Task: estimate the HSE06 result for Ca5In4Al (#123) (at the lattice parameters of Ca5Mg4Al).
Answer: calculated electronic band gap 0.00 eV

Q: What does r2SCAN give for K2BaSiSe4 (I-42m)?
A: The E_f is -1.36 eV/atom.

Task: estimate the WC result for Pd2PtHg2O8 (C2/m).
Answer: atomic volume 13.0 Å^3/atom

Q: What does HSE06 give for Ta2Co2Ag (#127)?
A: The average DOS within approximately ±0.2 eV of the Fermi level is 0.404 states/eV per atom, the isotropic shear modulus μ (Hill approximation) is 100.1 GPa, the isotropic Young's modulus in the Voigt–Reuss–Hill (VRH) scheme is 259.9 GPa, the elastic stiffness coefficient c11 is 307.4 GPa, the elastic stiffness coefficient c12 is 175.9 GPa and the elastic stiffness coefficient c13 is 136.7 GPa.

Task: estimate the PBEsol result for UFe3B2 (#191) (+3% (0001) biaxial strain).
Answer: wavenumber of the lowest-lying optical phonon at the Brillouin zone centre (negative if imaginary) 81.80 cm^-1

Q: What does HSE06 give for Bi2TeO6 (#64) (9 GPa)?
A: The calculated lowest direct bandgap is 3.076 eV and the median photon energy hν for optical transitions is 8.619 eV.

Q: What does rVV10 give for C12H18Cd2Cl4N6Se2 (P-1)?
A: The atomic volume is 12.2 Å^3/atom.

Task: estimate the MS0 result for SrPdTl (P-62m).
Answer: atomic volume 25.3 Å^3/atom

Q: What does rev-vdW-DF2+U give for TiBi2ScO6 (#146) (remark: doubtful: a missing or small moment may come from starting with too little spin, or none)?
A: The average DOS within approximately ±0.2 eV of the Fermi level is 0.205 states/eV per atom.

Task: estimate the PET-OMAD-S (machine-learned potential) result for Mg4ZnSe5 (#160).
Answer: bulk modulus K 49 GPa

Task: estimate the HSE06 result for Fe2Se3 (#148) (moments aligned ferromagnetically).
Answer: net spin moment 0.62 μB per atom

Q: What does HSE06 give for LaPtSbO6 (P312)?
A: The E_f is -1.88 eV/atom.

Q: What does r2SCAN give for Rb2SnPo2 (#72)?
A: The electron effective mass m* is 0.82 mₑ.

Task: estimate the HSE06 result for V10Os (#12).
Answer: average DOS within approximately ±0.4 eV of the Fermi level 0.904 states/eV per atom

Q: What does r2SCAN give for In9Al3O2 (P-3m1)?
A: The average DOS within approximately ±0.4 eV of the Fermi level is 0.360 states/eV per atom.

Q: What does PBEsol give for CSi7 (#121) (remark: without LO-TO splitting)?
A: The highest-frequency Γ mode without LO–TO splitting is 696 cm^-1.

Task: estimate the PBEsol result for Pb4MnSe2Te3 (#107) (+2.4% (001) biaxial strain) (remark: not the ground state).
Answer: net spin moment 0.50 μB per atom

Q: What does LDA give for Ca3Ga (#123)?
A: The ΘD (elastic) is 278.5 K.

Q: What does r2SCAN give for Mg4TiAg5 (#123)?
A: The reflectivity R(λ = 589 nm) is 65.56 %, the index of refraction at 589 nm is 2.202, the Im(ñ) at 589 nm is 3.915, the index of refraction at 193 nm is 0.898 and the Im(ñ) at 193 nm is 1.482.

Q: What does HSE06 give for Sr2LuInTe4 (#10) (1 GPa)?
A: The calculated lowest direct bandgap is 0.934 eV.

Task: estimate the PBEsol result for Pb2HgSnS4 (#166) (remark: without LO-TO splitting).
Answer: highest-frequency Γ mode without LO–TO splitting 232 cm^-1

Task: estimate the PBEsol result for ZrTa2Fe3 (#123) (without spin polarization).
Answer: average DOS within approximately ±0.4 eV of the Fermi level 1.097 states/eV per atom and relative energy vs. the run started from ferromagnetic order 48.20 meV per Fe atom

Q: What does PBEsol give for Hf4ZrSnN8 (#38) (remark: doubtful: the gap is so narrow that the bands may be crossed or inverted)?
A: The calculated lowest direct bandgap is 0.439 eV.

Task: estimate the BLYP result for BaCrV2O8 (#164) (at the lattice parameters of BaMoV2O8).
Answer: net spin moment 0.17 μB per atom